## Cu substituting for Al at the asymmetric 31° grain boundary (-5 -3 4)/(-3 2 1) in θ-CuAl2, most favorable arrangement found at an antisite density of 1.81 nm⁻²
RPBE results
remark: not checked against measurements
mean energy change per antisite atom on segregation from a substitutional site in bulk CuAl2 (negative if bound): -0.60 eV